Computed values

crystal & symmetry & system & method & remark & result & measured \\
\hline
Pd$_{6}$InSb & P4/mmm, #123 & neutral antimony vacancy (V$_{Sb}$), 32-atom cell & r²SCAN & - & density of states within about 0.4 eV of the Fermi level 0.670 states/eV per atom & - \\
MgCd2Zn3S6 & P3m1 & Se substituting for S (site 3 of 6), 1 in 24 & PBEsol+D3(BJ) & doubtful: it includes the strain energy of another functional's geometry & substitution energy 0.58 eV & - \\
Hf$_{4}$S$_{4}$SeTe$_{3}$ & P3m1, #156 & oxygen dopant on a sulfur site (O$_{S}$) (site 2 of 4), 1 in 12 & r²SCAN & - & density of states within about 0.4 eV of the Fermi level 0.217 states/eV per atom & - \\
Nb$_{2}$Ru & - & film, in (001) orientation,, about 10 Å thick, with Al for the outermost Nb & HISS & - & density of states within about 0.2 eV of the Fermi level 0.339 states/eV per atom & - \\
CaRuFeSi$_{2}$ & I$\bar{4}$m2, #119 & neutral silicon vacancy (V$_{Si}$), 25-atom cell & GGA-PBEsol & doubtful: the cells may be in different spin or electronic states, so their differences needn't come from the stated change & density of states within about 0.4 eV of the Fermi level 0.685 states/eV per atom & - \\
SrHN & Cmcm, #63 & (001) face, 13.6 Å film & MACE-MPA-0 (machine-learned potential) & - & surface energy 0.15 J/m² & - \\
Sr2TaNbO6 & P4/mmm & neutral Nb-on-Sr antisite, 40-atom cell, from the pure elements & GGA-PBEsol & - & defect formation energy 4.87 eV & - \\
Y$_{2}$TaNbO$_{8}$ & P2, #3 & - & GGA-PBEsol & - & shear modulus (Hill average) 72.55 GPa; Young's modulus (Hill average) 189.0 GPa; highest zone-centre vibration of the computed cell 799.5 cm⁻¹; Poisson's ratio (Hill average) 0.303; longitudinal speed of sound in a polycrystal 6.208 km/s; transverse speed of sound in a polycrystal 3.303 km/s & - \\
Ti$_{4}$Pt$_{4}$GeSi$_{3}$ & I$\bar{4}$2m, #121 & lead dopant on a silicon site (Pb$_{Si}$) (site 2 of 2), 1 in 6 & TASK & - & calculated widest gap near the Fermi level 1.143 eV; calculated gap between filled and empty levels 1.143 eV & - \\
HfNbS$_{2}$Te$_{2}$ & P2/m, #10 & - & r²SCAN & - & density of states within about 0.2 eV of the Fermi level 0.517 states/eV per atom & - \\
Sc8As3Te4S & R-3m & neutral As vacancy, 32-atom cell & r²SCAN & - & mean outward shift of the defect site's first shell of neighbours 0.008 Å; largest shift of a host atom 0.045 Å & - \\
MgCd$_{5}$S$_{2}$Se$_{4}$ & Cm, #8 & - & GGA-PBEsol & - & mean electron mass 0.10 electron masses & - \\
CsMgInAs$_{2}$ & C2/m, #12 & neutral arsenic vacancy (V$_{As}$) (5-fold site), 30-atom cell & r²SCAN & - & mean outward shift of the defect site's first shell of neighbours -0.062 Å; largest shift of a host atom 0.402 Å & - \\
TiVO4 & I41md & - & GGA-PBEsol & - & bulk modulus 217 GPa & - \\
W$_{6}$CoRh$_{5}$ & P1, #1 & - & HSE & - & calculated band gap 0.00 eV & - \\
Mo$_{3}$B$_{2}$ & P4/mbm, #127 & - & r²SCAN & - & density of states within about 0.4 eV of the Fermi level 0.494 states/eV per atom & - \\
CoNiW2P4 & P-3m1 & (11-20) surface, 8.2 Å film & r²SCAN & - & surface energy 2.31 J/m² & - \\
GaAlBi2 & R3m & (11-20) surface, 4.5 Å film & HISS & - & calculated band gap 1.47 eV & - \\
TiCo & Pnma, #62 & (100) face, 7.8 Å film & optB88-vdW & - & density of states within about 0.2 eV of the Fermi level 0.919 states/eV per atom & - \\
Cs$_{2}$SbOF$_{5}$ & I4mm, #107 & neutral fluorine vacancy (V$_{F}$) (3-fold site), 36-atom cell & HSE & doubtful & calculated widest gap near the Fermi level 2.337 eV & - \\
tetragonal GeP & I4mm & (110) surface, 5.0 Å film & BEEF-vdW & doubtful & density of states within about 0.2 eV of the Fermi level 0.476 states/eV per atom & - \\
Ca2MnO4 & Pbam & - & r²SCAN+rVV10 & - & hole mass (harmonic mean over directions) 2.207 m_e; largest spin moment on one atom 2.689 μB & Ca2MnO4 (K2NiF4 type): ordered moment = 2 μB (for Mn, neutron diffraction) \\
YHf$_{2}$Zr$_{3}$N$_{6}$ & C2/m, #12 & - & r²SCAN+D3(BJ) & - & density of states within about 0.4 eV of the Fermi level 0.289 states/eV per atom & - \\
barium zinc oxide & Pna2$_{1}$, #33 & (010) face, 11.0 Å film & PBEsol+D3(BJ) & - & electron affinity 0.91 eV & - \\